Relaxed structures from a DFT study of Al on Sc's site next to F on O's site in Sc2O3 (Ia-3)

They can include metastable forms and reference structures, such as a clean host or a free molecule. Learned potentials proposed many of the starting structures, and made any amorphous part.

A periodic cell (AlFO95Sc63, charge +1), relaxed in HSE06:
160
Lattice="0 9.8249 9.8249 -9.8249 -9.8249 0 0 -9.8249 9.8249" pbc="T T T"
O -1.511 -1.108 1.082
O -3.841 -3.393 1.167
O -6.093 -5.987 1.522
Sc -7.38 -7.376 2.452
Sc -4.565 -4.918 2.458
Sc -2.471 -2.468 2.453
Sc -0.364 -0.063 2.507
O -8.706 -8.768 3.394
O -6.086 -3.849 3.395
O -3.746 -1.082 3.391
O -6.009 -8.304 3.747
O -3.848 -6.432 3.748
O -1.653 1.218 3.676
O -8.367 -6.088 3.834
O -3.395 -3.75 3.838
O -1.064 -1.495 3.756
Sc -0.047 2.442 4.512
Sc -4.921 -2.463 4.559
Sc -7.383 -9.47 4.919
Sc -2.459 -5.271 4.91
Sc -7.385 -4.569 4.907
Sc -2.484 -0.335 4.901
Sc -9.822 -12.28 5.278
Sc -4.921 -7.369 5.264
O -8.312 -10.991 5.987
O -3.4 -8.66 5.996
O -6.436 -6.082 5.975
O -1.521 -3.746 5.981
O -3.385 1.166 5.986
O -1.073 3.397 6.045
O -8.777 -8.308 6.066
O -1.075 -6.437 6.081
O -5.988 -3.4 6.073
O -3.845 -1.512 6.07
O -8.665 -13.665 6.431
O -6.087 -8.759 6.428
O -3.748 -5.991 6.433
O -8.661 -3.842 6.425
O -1.174 -1.057 6.419
Sc -7.373 -12.278 7.374
Sc -9.477 -9.821 7.371
Sc -4.575 -9.826 7.364
Sc -7.374 -7.367 7.368
Sc -2.463 -7.368 7.366
Sc -5.265 -4.914 7.369
Sc -0.366 -4.895 7.355
Sc -7.366 -2.459 7.364
Sc -2.46 -2.455 7.373
Sc -4.557 -0.007 7.375
Sc -2.454 2.458 7.374
Sc -0.349 4.913 7.362
O -8.654 -15.802 8.288
O -6.079 -10.898 8.312
O -8.655 -5.978 8.307
O -3.742 -3.858 8.32
O -6.075 -1.073 8.31
O -1.165 1.076 8.311
O -1.166 -8.759 8.381
O -8.753 -11.336 8.664
O -3.849 -8.316 8.687
O -5.963 -6.429 8.668
O -1.071 -3.399 8.666
O -8.753 -1.511 8.66
O -3.843 1.519 8.658
O -1.513 3.751 8.746
O -1.069 6.434 8.656
O -6.43 -13.574 8.761
O -3.4 -10.981 8.773
O -8.303 -8.655 8.762
O -1.511 -6.08 8.75
O -6.428 -3.747 8.752
O -3.396 -1.17 8.758
Sc -9.767 -17.135 9.39
Sc -4.923 -12.288 9.477
Sc -9.82 -7.366 9.474
Sc -4.91 -2.468 9.474
Sc -7.358 -15.085 9.827
Sc -7.357 -10.169 9.83
Sc -2.511 -9.486 9.807
Sc -7.357 -5.267 9.821
Sc -7.361 -0.357 9.824
Sc -2.457 0.355 9.828
Sc -2.455 5.266 9.821
Sc -2.44 -4.578 9.853
Sc -9.823 -12.274 10.179
Sc -4.872 -7.343 10.217
Sc -9.818 -2.453 10.173
Sc -4.914 2.453 10.178
O -8.318 -13.587 10.897
O -6.361 -8.654 10.893
O -8.308 -3.745 10.89
O -1.52 -1.162 10.899
O -6.439 1.164 10.898
O -3.402 3.749 10.892
O -8.777 -16.279 10.967
O -5.968 -11.332 10.998
F -1.035 -8.244 10.994
O -8.736 -6.431 10.99
O -3.267 -6.131 11.027
O -3.847 -3.428 10.995
O -5.98 -1.519 10.992
O -1.07 1.522 10.991
O -8.653 -10.892 11.342
O -6.041 -5.974 11.342
O -1.168 -3.829 11.348
O -8.666 -1.068 11.347
O -3.752 1.069 11.344
O -1.165 6.001 11.339
O -3.623 -8.643 11.452
Sc -9.509 -14.756 12.264
Sc -7.372 -12.283 12.281
Sc -5.236 -9.809 12.298
Sc -7.358 -7.365 12.282
Sc -9.469 -4.911 12.279
Sc -4.536 -4.913 12.299
Sc -7.363 -2.462 12.282
Sc -2.458 -2.449 12.285
Sc -5.272 -0.001 12.285
Sc -0.353 0.003 12.281
Sc -2.457 2.456 12.28
Al -2.597 -7.309 12.416
O -1.257 -6.086 13.109
O -8.654 -8.75 13.213
O -6.073 -3.849 13.226
O -3.753 -1.074 13.226
O -1.165 3.847 13.219
O -8.774 -13.234 13.564
O -5.98 -8.31 13.576
O -3.805 -6.511 13.562
O -8.76 -3.392 13.572
O -1.076 -1.515 13.575
O -6.422 -10.986 13.663
O -8.302 -6.076 13.662
O -3.398 -3.765 13.677
O -6.436 -1.165 13.671
O -1.517 1.167 13.671
Sc -9.823 -7.368 14.381
Sc -4.919 -2.457 14.391
Sc -7.372 -9.476 14.731
Sc -2.452 -5.282 14.733
Sc -7.371 -4.558 14.738
Sc -2.459 -0.351 14.739
Sc -4.91 -7.383 15.096
Sc 0 -2.455 15.086
O -8.313 -10.99 15.806
O -6.421 -6.081 15.799
O -1.518 -3.751 15.799
O -8.758 -8.309 15.904
O -5.987 -3.396 15.908
O -3.849 -1.515 15.912
O -3.745 -5.977 16.237
O -6.072 -8.762 16.251
O -1.171 -1.062 16.262
Sc -9.473 -9.831 17.196
Sc -7.346 -7.375 17.175
Sc -5.262 -4.91 17.189
Sc -2.455 -2.463 17.187
O -3.747 -3.84 18.134
O -5.98 -6.427 18.482
O -8.3 -8.651 18.571

A periodic cell (AlFO95Sc63, net moment 1 μB), relaxed in HSE06:
160
Lattice="0 9.8249 9.8249 -9.8249 -9.8249 0 0 -9.8249 9.8249" pbc="T T T"
O -1.513 -1.084 1.069
O -3.84 -3.388 1.165
O -6.091 -5.986 1.513
Sc -7.42 -7.41 2.415
Sc -0.31 0.016 2.42
Sc -4.567 -4.915 2.455
Sc -2.452 -2.444 2.465
O -8.696 -8.77 3.435
O -6.085 -3.847 3.397
O -3.748 -1.076 3.39
O -6.006 -8.314 3.746
O -3.849 -6.43 3.748
O -1.057 -1.493 3.741
O -1.638 1.228 3.68
O -8.367 -6.086 3.842
O -3.393 -3.746 3.839
Sc -0.045 2.447 4.523
Sc -4.916 -2.46 4.562
Sc -7.376 -9.475 4.92
Sc -2.458 -5.269 4.915
Sc -7.384 -4.569 4.909
Sc -2.46 -0.328 4.878
Sc -4.921 -7.371 5.26
Sc -0.004 -2.455 5.262
O -8.311 -10.995 5.987
O -3.396 -8.662 5.996
O -6.433 -6.082 5.977
O -1.518 -3.751 5.985
O -3.376 1.166 5.982
O -8.774 -8.307 6.079
O -1.074 -6.441 6.082
O -5.987 -3.397 6.078
O -3.84 -1.511 6.067
O -1.069 3.399 6.053
O -8.662 -13.673 6.438
O -6.083 -8.757 6.431
O -3.746 -5.991 6.435
O -8.661 -3.84 6.43
O -1.17 -1.059 6.415
Sc -7.377 -12.283 7.37
Sc -9.476 -9.824 7.367
Sc -4.573 -9.824 7.361
Sc -7.373 -7.368 7.367
Sc -2.447 -7.36 7.386
Sc -5.264 -4.91 7.371
Sc -0.358 -4.92 7.379
Sc -2.46 -2.457 7.369
Sc -7.359 -2.442 7.385
Sc -4.568 -0.011 7.374
Sc -2.457 2.454 7.37
Sc -0.35 4.915 7.364
O -8.646 -15.821 8.303
O -6.08 -10.896 8.309
O -8.658 -5.982 8.305
O -3.745 -3.852 8.319
O -6.081 -1.069 8.31
O -1.166 1.073 8.308
O -1.157 -8.774 8.402
O -8.756 -11.337 8.663
O -3.853 -8.313 8.683
O -5.966 -6.43 8.666
O -1.07 -3.402 8.666
O -8.769 -1.507 8.678
O -3.841 1.52 8.656
O -1.516 3.751 8.749
O -1.071 6.431 8.659
O -6.427 -13.569 8.759
O -3.405 -10.981 8.769
O -8.305 -8.657 8.761
O -1.515 -6.087 8.757
O -6.431 -3.748 8.757
O -3.396 -1.167 8.757
Sc -9.715 -17.235 9.462
Sc -4.924 -12.287 9.476
Sc -9.824 -7.369 9.47
Sc -4.927 -2.447 9.478
Sc -7.361 -15.079 9.825
Sc -7.361 -10.172 9.827
Sc -2.526 -9.484 9.809
Sc -7.36 -5.274 9.82
Sc -2.441 -4.586 9.844
Sc -2.46 0.356 9.824
Sc -2.457 5.271 9.825
Sc -7.458 -0.309 9.89
Sc -4.882 -7.345 10.219
Sc -9.818 -2.46 10.19
Sc 0 -2.452 10.178
Sc -4.916 2.458 10.175
O -8.312 -13.566 10.894
O -6.385 -8.655 10.889
O -8.307 -3.775 10.889
O -1.522 -1.162 10.897
O -6.405 1.169 10.895
O -3.397 3.752 10.894
O -8.773 -16.223 10.983
O -5.972 -11.332 10.994
O -8.744 -6.441 10.988
O -3.302 -6.12 11.013
O -3.851 -3.421 10.997
O -5.988 -1.514 11.001
O -1.071 1.521 10.989
F -1.279 -8.017 11.055
O -8.657 -10.888 11.341
O -6.052 -5.977 11.343
O -1.169 -3.827 11.346
O -3.743 1.068 11.345
O -1.167 6.005 11.343
O -3.678 -8.657 11.447
O -8.664 -1.175 11.419
Sc -9.505 -14.749 12.272
Sc -7.372 -12.281 12.282
Sc -5.244 -9.807 12.292
Sc -7.365 -7.369 12.279
Sc -9.469 -4.916 12.281
Sc -4.531 -4.921 12.295
Sc -7.349 -2.488 12.285
Sc -2.46 -2.454 12.28
Sc -5.267 -0.004 12.285
Sc -0.357 0.001 12.278
Sc -2.461 2.456 12.278
Al -2.566 -7.313 12.372
O -1.248 -6.063 13.123
O -8.659 -8.755 13.204
O -6.062 -3.87 13.242
O -3.748 -1.077 13.227
O -1.169 3.847 13.218
O -3.785 -6.52 13.545
O -8.767 -13.224 13.57
O -5.985 -8.307 13.567
O -8.756 -3.415 13.579
O -1.073 -1.516 13.574
O -6.424 -10.987 13.665
O -8.306 -6.084 13.662
O -3.392 -3.768 13.674
O -6.425 -1.177 13.681
O -1.521 1.165 13.666
Sc -4.915 -2.463 14.393
Sc -0.002 2.453 14.375
Sc -7.37 -9.473 14.728
Sc -2.444 -5.286 14.723
Sc -7.371 -4.564 14.742
Sc -2.458 -0.352 14.739
Sc -9.821 -12.28 15.091
Sc -4.895 -7.386 15.08
O -8.31 -10.988 15.812
O -6.401 -6.075 15.778
O -1.517 -3.749 15.801
O -8.76 -8.307 15.876
O -5.986 -3.392 15.911
O -3.845 -1.518 15.912
O -6.062 -8.759 16.226
O -3.739 -5.978 16.231
O -1.17 -1.061 16.26
Sc -9.462 -9.827 17.191
Sc -7.346 -7.362 17.156
Sc -5.256 -4.911 17.185
Sc -2.451 -2.461 17.189
O -3.744 -3.839 18.132
O -8.233 -8.659 18.469
O -5.968 -6.418 18.471

A periodic cell (AlFO95Sc63, charge -1), relaxed in HSE06:
160
Lattice="0 9.8249 9.8249 -9.8249 -9.8249 0 0 -9.8249 9.8249" pbc="T T T"
O -1.524 -1.086 1.066
O -3.846 -3.392 1.163
O -6.096 -5.984 1.492
Sc -7.498 -7.476 2.346
Sc -0.259 0.087 2.335
Sc -4.581 -4.921 2.449
Sc -2.441 -2.433 2.475
O -6.092 -3.847 3.394
O -3.753 -1.075 3.387
O -8.705 -8.788 3.495
O -6.011 -8.333 3.743
O -3.852 -6.434 3.743
O -1.641 1.239 3.669
O -8.389 -6.088 3.843
O -3.403 -3.75 3.841
O -1.08 -1.522 3.759
Sc -0.046 2.447 4.534
Sc -4.916 -2.462 4.564
Sc -7.373 -9.478 4.922
Sc -2.463 -5.267 4.917
Sc -7.391 -4.578 4.904
Sc -2.444 -0.328 4.858
Sc -4.93 -7.376 5.248
Sc -0.013 -2.454 5.257
O -8.312 -10.997 5.992
O -3.4 -8.663 5.992
O -6.438 -6.086 5.976
O -1.52 -3.756 5.991
O -3.368 1.17 5.977
O -8.776 -8.301 6.101
O -1.074 -6.443 6.08
O -5.989 -3.404 6.075
O -3.832 -1.513 6.06
O -1.071 3.402 6.059
O -8.661 -13.677 6.446
O -6.082 -8.755 6.439
O -3.751 -5.99 6.429
O -8.666 -3.843 6.428
O -1.167 -1.056 6.422
Sc -7.381 -12.283 7.37
Sc -9.476 -9.824 7.368
Sc -4.57 -9.82 7.361
Sc -7.373 -7.369 7.369
Sc -2.44 -7.352 7.395
Sc -5.264 -4.908 7.368
Sc -0.358 -4.935 7.395
Sc -2.461 -2.456 7.368
Sc -7.354 -2.431 7.399
Sc -4.568 -0.016 7.369
Sc -2.46 2.452 7.369
Sc -0.352 4.916 7.366
O -8.64 -15.829 8.305
O -6.08 -10.892 8.31
O -8.659 -5.981 8.308
O -3.752 -3.845 8.317
O -6.056 -1.094 8.267
O -1.164 1.076 8.311
O -1.156 -8.773 8.394
O -8.755 -11.335 8.667
O -3.854 -8.314 8.683
O -5.965 -6.43 8.666
O -1.544 -6.073 8.748
O -1.069 -3.397 8.67
O -8.777 -1.505 8.689
O -3.837 1.522 8.654
O -1.076 6.429 8.66
O -6.424 -13.563 8.757
O -3.405 -10.98 8.765
O -8.304 -8.656 8.769
O -6.436 -3.752 8.759
O -3.389 -1.163 8.759
O -1.518 3.751 8.752
Sc -9.667 -17.31 9.515
Sc -4.923 -12.286 9.477
Sc -4.947 -2.428 9.475
Sc 0 2.456 9.471
Sc -7.365 -15.069 9.826
Sc -7.361 -10.172 9.828
Sc -2.518 -9.484 9.807
Sc -7.361 -5.278 9.821
Sc -2.445 -4.582 9.838
Sc -2.461 0.358 9.824
Sc -2.461 5.273 9.83
Sc -7.565 -0.24 9.968
Sc -4.881 -7.345 10.22
Sc -9.823 -2.463 10.198
Sc -0.001 -2.449 10.18
Sc -4.917 2.463 10.173
O -8.308 -13.542 10.892
O -6.388 -8.654 10.887
O -8.308 -3.792 10.89
O -1.522 -1.158 10.899
O -6.355 1.167 10.882
O -3.392 3.753 10.897
O -8.789 -16.16 10.978
O -5.971 -11.329 10.994
F -1.325 -7.98 11.047
O -8.746 -6.447 10.99
O -3.315 -6.113 11.014
O -3.857 -3.414 10.999
O -6.004 -1.513 11.007
O -1.066 1.524 10.99
O -8.657 -10.879 11.343
O -6.055 -5.977 11.345
O -1.173 -3.82 11.347
O -3.727 1.066 11.349
O -1.169 5.999 11.344
O -3.69 -8.657 11.446
O -8.69 -1.234 11.467
Sc -9.509 -14.742 12.278
Sc -7.373 -12.278 12.283
Sc -5.245 -9.806 12.291
Sc -7.366 -7.371 12.279
Sc -9.469 -4.918 12.284
Sc -4.532 -4.918 12.293
Sc -7.342 -2.5 12.284
Sc -2.463 -2.453 12.277
Sc -5.264 -0.003 12.283
Sc -0.359 0.002 12.279
Sc -2.462 2.458 12.278
Al -2.57 -7.31 12.374
O -1.257 -6.052 13.129
O -8.659 -8.756 13.2
O -3.745 -1.077 13.23
O -1.171 3.847 13.219
O -6.059 -3.881 13.251
O -3.79 -6.516 13.545
O -8.764 -13.215 13.573
O -5.986 -8.305 13.563
O -8.756 -3.43 13.586
O -1.072 -1.516 13.575
O -6.425 -10.985 13.667
O -8.306 -6.089 13.663
O -3.39 -3.766 13.675
O -6.422 -1.188 13.688
O -1.521 1.164 13.667
Sc -4.917 -2.464 14.394
Sc -0.003 2.453 14.374
Sc -7.369 -9.471 14.73
Sc -2.445 -5.285 14.723
Sc -7.375 -4.564 14.746
Sc -2.459 -0.352 14.741
Sc -9.819 -12.28 15.094
Sc -4.892 -7.388 15.079
O -8.312 -10.988 15.812
O -6.393 -6.071 15.769
O -1.52 -3.748 15.802
O -8.76 -8.305 15.861
O -5.987 -3.388 15.913
O -3.845 -1.519 15.912
O -6.057 -8.755 16.215
O -3.738 -5.976 16.232
O -1.171 -1.063 16.258
Sc -7.35 -7.351 17.148
Sc -9.457 -9.827 17.192
Sc -5.257 -4.91 17.184
Sc -2.45 -2.46 17.19
O -3.745 -3.837 18.13
O -8.206 -8.668 18.418
O -5.963 -6.412 18.461

A periodic cell (AlFO95Sc63, charge +1), relaxed in DD-r2SCAN (23.5% exact exchange):
160
Lattice="0 9.7988 9.7988 -9.7988 -9.7988 0 0 -9.7988 9.7988" pbc="T T T"
O -1.507 -1.105 1.078
O -3.831 -3.384 1.164
O -6.077 -5.97 1.519
Sc -7.36 -7.356 2.447
Sc -2.462 -2.461 2.448
Sc -4.554 -4.905 2.451
Sc -0.361 -0.058 2.496
O -8.682 -8.744 3.383
O -6.07 -3.839 3.386
O -3.734 -1.078 3.381
O -5.991 -8.282 3.737
O -3.839 -6.415 3.738
O -1.06 -1.49 3.745
O -1.65 1.216 3.664
O -8.344 -6.072 3.826
O -3.385 -3.739 3.829
Sc -4.907 -2.456 4.549
Sc -0.048 2.435 4.502
Sc -7.363 -9.447 4.906
Sc -2.452 -5.255 4.897
Sc -7.365 -4.558 4.894
Sc -2.476 -0.331 4.886
Sc -4.907 -7.349 5.249
Sc -9.796 -12.247 5.261
O -8.289 -10.962 5.97
O -3.39 -8.637 5.98
O -8.755 -8.285 6.05
O -6.419 -6.066 5.958
O -1.517 -3.735 5.964
O -3.375 1.164 5.968
O -1.069 3.388 6.029
O -1.071 -6.42 6.067
O -5.97 -3.391 6.057
O -3.834 -1.508 6.054
O -8.641 -13.63 6.414
O -6.071 -8.737 6.411
O -3.737 -5.974 6.416
O -8.637 -3.832 6.408
O -1.171 -1.053 6.402
Sc -4.565 -9.801 7.346
Sc -7.353 -7.347 7.349
Sc -2.456 -7.349 7.348
Sc -5.248 -4.901 7.349
Sc -0.362 -4.883 7.337
Sc -7.345 -2.452 7.345
Sc -0.346 4.9 7.342
Sc -7.353 -12.246 7.355
Sc -9.453 -9.794 7.352
Sc -2.453 -2.449 7.353
Sc -4.546 -0.007 7.355
Sc -2.448 2.452 7.354
O -8.631 -15.76 8.268
O -6.063 -10.869 8.29
O -8.631 -5.961 8.285
O -3.73 -3.849 8.298
O -6.058 -1.069 8.288
O -1.162 1.073 8.288
O -1.163 -8.737 8.361
O -8.73 -11.306 8.641
O -5.946 -6.413 8.645
O -1.067 -3.391 8.643
O -8.729 -1.507 8.637
O -3.833 1.515 8.635
O -1.064 6.418 8.633
O -6.414 -13.538 8.739
O -8.28 -8.631 8.739
O -3.839 -8.293 8.664
O -1.508 -6.065 8.73
O -6.411 -3.736 8.729
O -3.386 -1.167 8.735
O -1.509 3.742 8.724
O -3.39 -10.953 8.751
Sc -9.743 -17.093 9.37
Sc -4.91 -12.255 9.455
Sc -9.794 -7.346 9.451
Sc -4.896 -2.461 9.451
Sc -7.34 -15.043 9.802
Sc -7.337 -10.14 9.805
Sc -2.504 -9.461 9.785
Sc -7.337 -5.25 9.795
Sc -2.434 -4.569 9.827
Sc -7.341 -0.354 9.798
Sc -2.45 0.353 9.801
Sc -2.448 5.25 9.795
Sc -9.792 -2.446 10.144
Sc -4.901 2.447 10.15
Sc -9.797 -12.242 10.15
Sc -4.857 -7.322 10.188
O -8.757 -16.238 10.941
O -8.296 -13.551 10.868
O -6.344 -8.63 10.863
O -8.285 -3.734 10.86
O -1.516 -1.159 10.869
O -6.422 1.162 10.869
O -3.392 3.739 10.863
O -5.951 -11.301 10.969
F -1.038 -8.222 10.966
O -8.713 -6.413 10.961
O -3.254 -6.117 10.999
O -3.837 -3.42 10.966
O -5.962 -1.515 10.964
O -1.065 1.518 10.963
O -8.63 -10.862 11.313
O -6.024 -5.957 11.312
O -1.166 -3.819 11.319
O -8.642 -1.063 11.317
O -3.741 1.066 11.314
O -1.161 5.985 11.309
O -3.612 -8.619 11.424
Sc -9.486 -14.717 12.233
Sc -7.352 -12.251 12.249
Sc -7.337 -7.346 12.249
Sc -9.445 -4.897 12.246
Sc -7.343 -2.455 12.25
Sc -0.35 0.003 12.249
Sc -2.45 2.449 12.248
Sc -5.219 -9.782 12.265
Sc -4.525 -4.901 12.267
Sc -2.452 -2.443 12.252
Sc -5.255 -0.001 12.253
Al -2.588 -7.289 12.382
O -1.254 -6.071 13.071
O -8.63 -8.727 13.178
O -6.057 -3.84 13.191
O -3.742 -1.07 13.191
O -1.162 3.838 13.184
O -8.751 -13.198 13.528
O -5.963 -8.286 13.539
O -3.791 -6.495 13.524
O -8.737 -3.382 13.536
O -1.072 -1.51 13.538
O -6.405 -10.956 13.627
O -8.279 -6.06 13.627
O -3.388 -3.754 13.641
O -6.419 -1.163 13.636
O -1.513 1.165 13.636
Sc -9.796 -7.348 14.345
Sc -4.906 -2.45 14.355
Sc -7.352 -9.453 14.693
Sc -2.444 -5.266 14.693
Sc -7.351 -4.548 14.699
Sc -2.452 -0.348 14.7
Sc 0 -2.448 15.044
Sc -4.896 -7.362 15.053
O -8.29 -10.96 15.764
O -6.405 -6.065 15.756
O -1.514 -3.74 15.756
O -8.735 -8.286 15.863
O -5.97 -3.386 15.867
O -3.839 -1.512 15.87
O -6.056 -8.739 16.208
O -3.734 -5.96 16.193
O -1.168 -1.058 16.22
Sc -7.327 -7.355 17.13
Sc -5.246 -4.897 17.144
Sc -2.449 -2.455 17.142
Sc -9.449 -9.804 17.151
O -3.736 -3.83 18.085
O -5.963 -6.411 18.432
O -8.278 -8.628 18.524

A periodic cell (AlFO95Sc63, net moment 1 μB), relaxed in DD-r2SCAN (23.5% exact exchange):
160
Lattice="0 9.7988 9.7988 -9.7988 -9.7988 0 0 -9.7988 9.7988" pbc="T T T"
O -1.508 -1.08 1.063
O -3.829 -3.377 1.163
O -6.075 -5.968 1.511
Sc -7.395 -7.383 2.416
Sc -4.555 -4.9 2.449
Sc -0.304 0.027 2.402
Sc -2.442 -2.434 2.458
O -8.67 -8.744 3.425
O -6.069 -3.836 3.387
O -3.737 -1.071 3.38
O -5.988 -8.288 3.737
O -3.839 -6.412 3.738
O -1.052 -1.485 3.729
O -1.634 1.228 3.665
O -8.343 -6.068 3.834
O -3.382 -3.734 3.83
Sc -0.045 2.44 4.512
Sc -4.902 -2.451 4.552
Sc -7.357 -9.451 4.907
Sc -2.451 -5.251 4.903
Sc -7.363 -4.557 4.897
Sc -2.45 -0.323 4.862
Sc -4.906 -7.35 5.246
Sc -0.004 -2.446 5.244
O -8.289 -10.965 5.97
O -3.385 -8.637 5.981
O -6.416 -6.064 5.961
O -1.513 -3.74 5.969
O -3.365 1.165 5.964
O -1.065 3.39 6.037
O -8.752 -8.283 6.062
O -1.069 -6.424 6.067
O -5.969 -3.386 6.062
O -3.829 -1.506 6.051
O -8.639 -13.637 6.422
O -6.068 -8.733 6.414
O -3.734 -5.973 6.42
O -8.637 -3.828 6.414
O -1.167 -1.054 6.398
Sc -9.453 -9.797 7.348
Sc -4.563 -9.797 7.343
Sc -7.354 -7.347 7.347
Sc -2.452 -2.449 7.349
Sc -2.451 2.45 7.35
Sc -0.347 4.903 7.344
Sc -7.358 -12.25 7.351
Sc -2.439 -7.341 7.368
Sc -5.247 -4.896 7.352
Sc -0.353 -4.908 7.362
Sc -7.34 -2.435 7.365
Sc -4.557 -0.009 7.353
O -8.622 -15.779 8.284
O -6.065 -10.865 8.287
O -8.634 -5.964 8.283
O -3.734 -3.842 8.297
O -6.066 -1.062 8.291
O -1.163 1.071 8.286
O -1.155 -8.753 8.381
O -8.734 -11.306 8.64
O -5.949 -6.413 8.643
O -1.066 -3.392 8.644
O -3.832 1.517 8.632
O -1.067 6.415 8.636
O -6.411 -13.533 8.736
O -3.396 -10.951 8.746
O -8.282 -8.632 8.738
O -3.844 -8.289 8.66
O -1.509 -6.074 8.739
O -6.414 -3.736 8.734
O -8.746 -1.503 8.653
O -3.386 -1.164 8.734
O -1.512 3.742 8.726
Sc -9.691 -17.197 9.448
Sc 0.001 2.45 9.447
Sc -4.911 -12.254 9.453
Sc -4.913 -2.44 9.455
Sc -7.343 -15.038 9.799
Sc -7.342 -10.142 9.801
Sc -2.521 -9.457 9.787
Sc -7.34 -5.257 9.794
Sc -2.434 -4.576 9.819
Sc -2.454 0.354 9.798
Sc -2.45 5.256 9.799
Sc -7.436 -0.306 9.861
Sc -0.001 -2.444 10.15
Sc -4.903 2.452 10.147
Sc -4.869 -7.324 10.19
Sc -9.791 -2.452 10.16
O -8.29 -13.53 10.865
O -6.368 -8.63 10.858
O -8.284 -3.764 10.86
O -1.518 -1.158 10.867
O -6.391 1.168 10.867
O -3.388 3.743 10.865
O -8.75 -16.181 10.958
O -5.955 -11.301 10.965
F -1.288 -7.991 11.024
O -8.722 -6.423 10.959
O -3.291 -6.105 10.985
O -3.842 -3.412 10.968
O -5.971 -1.509 10.972
O -1.067 1.519 10.96
O -8.633 -10.858 11.312
O -6.036 -5.959 11.314
O -1.167 -3.816 11.318
O -3.733 1.066 11.315
O -1.163 5.989 11.314
O -3.669 -8.632 11.419
O -8.639 -1.171 11.387
Sc -9.482 -14.708 12.24
Sc -7.352 -12.247 12.249
Sc -7.345 -7.349 12.246
Sc -9.446 -4.902 12.248
Sc -2.455 -2.446 12.247
Sc -0.354 0.002 12.245
Sc -2.454 2.451 12.246
Sc -5.228 -9.779 12.259
Al -2.559 -7.293 12.337
Sc -4.521 -4.909 12.264
Sc -7.329 -2.481 12.253
Sc -5.252 -0.003 12.252
O -1.245 -6.048 13.084
O -8.635 -8.731 13.169
O -6.046 -3.86 13.207
O -3.738 -1.072 13.192
O -1.166 3.838 13.183
O -8.744 -13.188 13.534
O -5.969 -8.282 13.53
O -3.772 -6.503 13.507
O -8.733 -3.405 13.542
O -1.069 -1.511 13.537
O -6.407 -10.956 13.629
O -8.283 -6.067 13.627
O -3.382 -3.756 13.639
O -6.409 -1.173 13.645
O -1.518 1.163 13.631
Sc -0.002 2.448 14.339
Sc -4.902 -2.456 14.357
Sc -7.35 -9.448 14.689
Sc -2.437 -5.27 14.682
Sc -7.352 -4.553 14.703
Sc -2.452 -0.348 14.7
Sc -9.795 -12.245 15.049
Sc -4.881 -7.365 15.037
O -6.383 -6.058 15.736
O -8.287 -10.958 15.768
O -8.737 -8.283 15.834
O -1.513 -3.738 15.758
O -5.969 -3.381 15.87
O -3.835 -1.513 15.87
O -6.046 -8.735 16.183
O -3.728 -5.959 16.187
O -1.167 -1.057 16.216
Sc -9.438 -9.799 17.145
Sc -7.327 -7.341 17.111
Sc -5.24 -4.897 17.139
Sc -2.444 -2.452 17.144
O -3.734 -3.828 18.083
O -8.208 -8.636 18.419
O -5.952 -6.401 18.423
